Within HSE06 ΔSCF, an O atom (bonded to 2 Si at 1.63 to 1.65 Å with an angle of 124°; 0.3 Å into the amorphous SiO2 from the interface) in a stack of SiO2 film on (1-100)-oriented 4H-SiC (remark: atoms' shifts narrowly missed their lab check; one small model of the interface) is found to have a ΔEB(O 1s) referenced to the average line position inside the a-SiO2 layer of -0.64 eV.
Within optB88-vdW//r2SCAN+rVV10, a full inhibitor layer of HCOOH (bound by HCOOH + OH* → CHO2* + H2O) on methylated amorphous SiO2 with 2.8 Si-CH3/nm² and 1.4 OH/nm² (model of SiOCH) (in-plane cell area 1.45 nm², areal density of 1.4 molecules/nm²) (remark: r2SCAN+rVV10 missed its lab check on layers' densities and losses; another form might fill its gaps; one patch of a glass that a learned potential made; the full layer is unfavourable at 200 °C and 100 Pa; the slab may have a lower form) is found to have an average reaction energy per molecule of 0.27 eV and a reaction energy for reinstating the most weakly bound molecule in the layer of 0.49 eV.
Within DFT-r2SCAN, a Zn atom (bonded to 4 O; to 5 O without the defect; 2.53 Å from the defect) at an O vacancy holding two H (charge +2; as one H on metal and a hydroxyl; the missing O was bonded to 1 In, 1 Ga and 1 Zn; nearest metals In at 2.0 Å, Ga at 2.0 Å, Zn at 2.5 Å, Zn at 2.9 Å and Ga at 2.9 Å) in InGaZnO4 quenched into the amorphous state at 3 K ps⁻¹ (remark: not checked against measurements; a learned potential made the glass; without the cell's charged background, about 0.2 eV higher per unit of positive charge; with the core hole its sign may differ) is found to have a Zn 1s binding energy shift in the initial-state approximation, relative to the Zn mean in the pristine film of 0.12 eV and an initial-state Zn 1s core-level shift (CLS) from the same atom's binding energy in the pristine structure of 0.21 eV.
Within a mean-field microkinetic model on r2SCAN+rVV10//rev-vdW-DF2 (worse than guessing on published processes), thermal ALD of CoSi2 on Si-terminated CoSi2(111) from Co(CH2CHCH2)(CO)3, then SiH2Cl2 (doses: 10 Pa for 2 s then 100 Pa for 10 s, with 5 s purges) (remark: this model missed its lab check; growth from the precursor alone may be false; the model has no sink for the precursor's carbon, so any that stays limits growth; saturation is unsure, as dense layers rebuild the surface; unlimited, CVD-like growth from an endless supply of gas, off the film's composition, with solid C favoured) is found to have a net per-cycle Co growth at 400 °C of 6.3 atoms/nm² and a net per-cycle Si growth at 400 °C of 1.2 atoms/nm².
The reaction Ru(chd)(CO)2* + H2 → Ru(chd)(CO)2(H2) (which leaves the surface) on amorphous Si3N4 with 4.3 NH2 and 4.3 NH per nm², carrying the product of Ru(chd)(CO)3 → Ru(chd)(CO)2* + CO (at a gas pressure of 10 Pa, in a 1.16 nm² simulation cell) was studied in transition-state theory on rev-vdW-DF2//r2SCAN+rVV10 (remark: not checked against measurements; its edge-sharing tetrahedra may be unusually reactive; one patch of a glass that a learned potential made; the slab has a lower form), where its log10 of the site-normalized net reaction rate in s⁻¹ at 150 °C, with competing channels neglected equals -4.6, its log10 of the site-normalized net reaction rate in s⁻¹ at 250 °C, with competing channels neglected equals -2.9, its log10 of the site-normalized net reaction rate in s⁻¹ at 350 °C, with competing channels neglected equals -1.7 and its log10 of the site-normalized net reaction rate in s⁻¹ at 450 °C, with competing channels neglected equals -0.9.
A Ru atom (bonded to 4 O, and to Ir of the surface) of intact adsorbed RuO4 on clean Ir(111) (areal coverage of 0.98 per square nanometer) was studied in RPBE ΔSCF on r2SCAN+rVV10 geometries (remark: its lab check passed, but had no case like this; its calibration, in a metal, may not carry over; at best metastable, as a reacted form is lower; less sure for a transition metal in a compound), where its ruthenium 3d5/2 electron binding energy below the Fermi level after calibration against a single experimental peak equals 282.11 eV.
Ti at the Σ3 [1-10] symmetric tilt grain boundary with (111) boundary plane in bcc Mo (dopant on Mo site, 2.91 dopant atoms/nm²) was studied in LAK + Landauer transport (remark: the same calculation in r2SCAN missed its lab check on pure metals' clean boundaries; the solute hardly binds there; the solute's site lies off the boundary plane; may not be converged), where its RA_doped − RA_clean equals 0.040 fΩ m², its area-specific resistance equals 0.847 fΩ m², its average electron reflection coefficient equals 49.6 % and its ballistic Landauer conductance per unit area equals 0.5859 ×10¹⁵ S/m².
Within r2SCAN+rVV10, a polar tetragonal (P4mm) BaTiO3(001) slab between the (001) faces of two short-circuited iridium electrodes (17 cation planes thick, ending in TiO2, fcc Ir strained to fit the film, abrupt single-domain model, at the interface that the polarization points away from) (remark: not checked against measurements) is found to have an interfacial separation (outermost film cations to first electrode plane) of 2.05 Å, a first-layer buckling of the electrode of 0.00 Å, a Q_Bader/A of the electrode's nearer half of 0.81 e/nm², an average Bader charge per O atom in the film's outermost O layer of -1.14 e and a maximum height of the film's O atoms above its outermost cation plane of 0.01 Å.